DFT results

With r2SCAN, we obtain for Sc5Mg2Pt2In (P4/mbm) an absorption of a small sphere in water (400 to 700 nm) of 21 μm²/μm³ and an absorption of a small sphere in water (700 to 1350 nm) of 7.3 μm²/μm³.

With r2SCAN, we obtain for Mg2ZrRh3 (P4/mmm) an absorption of a small sphere in water (400 to 700 nm) of 19 μm²/μm³ and an absorption of a small sphere in water (700 to 1350 nm) of 5.7 μm²/μm³.

With r2SCAN, we obtain for Nb3Ru3Pd2 (Pmmm) an absorption of a small sphere in water (400 to 700 nm) of 9.1 μm²/μm³ and an absorption of a small sphere in water (700 to 1350 nm) of 3.3 μm²/μm³.

Calculations on LaMg2Ag3 (P4/mmm) with r2SCAN yield an absorption of a small sphere in water (400 to 700 nm) of 20 μm²/μm³ and an absorption of a small sphere in water (700 to 1350 nm) of 3.7 μm²/μm³.

Calculations on FePt4Ag (P4/mmm) with r2SCAN yield an absorption of a small sphere in water (400 to 700 nm) of 14 μm²/μm³ and an absorption of a small sphere in water (700 to 1350 nm) of 3.1 μm²/μm³.

Calculations on ZrCoIn5 (P4/mmm) with r2SCAN yield an absorption of a small sphere in water (400 to 700 nm) of 11 μm²/μm³ and an absorption of a small sphere in water (700 to 1350 nm) of 5.4 μm²/μm³.

With r2SCAN, we obtain for Mg8PdZn2 (C2/m) an absorption of a small sphere in water (400 to 700 nm) of 9.0 μm²/μm³ and an absorption of a small sphere in water (700 to 1350 nm) of 2.7 μm²/μm³.

With r2SCAN, we obtain for Sr2Ag2Ge (C2/m) an absorption of a small sphere in water (400 to 700 nm) of 31 μm²/μm³ and an absorption of a small sphere in water (700 to 1350 nm) of 7.0 μm²/μm³.

Calculations on Ce2TaMoN6 (P21/c) with r2SCAN yield an absorption of a small sphere in water (400 to 700 nm) of 14 μm²/μm³ and an absorption of a small sphere in water (700 to 1350 nm) of 4.4 μm²/μm³.

Calculations on SrMg2Al2 (I4/mmm) with r2SCAN yield an absorption of a small sphere in water (400 to 700 nm) of 16 μm²/μm³ and an absorption of a small sphere in water (700 to 1350 nm) of 5.8 μm²/μm³.

Calculations on Ca2Cu15Ag2 (R-3m) with r2SCAN yield an absorption of a small sphere in water (400 to 700 nm) of 24 μm²/μm³ and an absorption of a small sphere in water (700 to 1350 nm) of 2.3 μm²/μm³.

Calculations on Sc3Ni8Ga4 (Fm-3m) with r2SCAN yield an absorption of a small sphere in water (400 to 700 nm) of 20 μm²/μm³ and an absorption of a small sphere in water (700 to 1350 nm) of 4.8 μm²/μm³.